triclinic Pb7STe6 (#2), neutral Pb-site vacancy (site 1 of 4), 28-atom host supercell, chemical potentials taken from the elemental phases | HSE06 hybrid DFT (remark: doubtful: it includes the strain energy of another functional's geometry) | E_form 2.5 eV